DFT results

Task: estimate the r2SCAN+SOC result for a (100)-oriented tetragonal SrAu₂Al₂ surface (space group I4/mmm) (4.3 Å thick layer).
Answer: workfunction 3.56 eV

Task: estimate the PBEsol+DMFT result for a (001)-oriented tetragonal FeZn₂ surface (space group I4₁/amd) (16.3 Å thick layer).
Answer: calculated bandgap energy 0.00 eV

Q: What does DFT-r2SCAN give for Ta4VMoC4 (space group P-1)?
A: The density of states within about 0.4 eV of the Fermi energy is 0.537 states/eV per atom.

Task: estimate the DFT-HSE06 result for a slab model of the (100) surface of CrRh₃ (thickness ≈ 8 Å, Pt substituted for the outermost Cr).
Answer: calculated bandgap energy 0.00 eV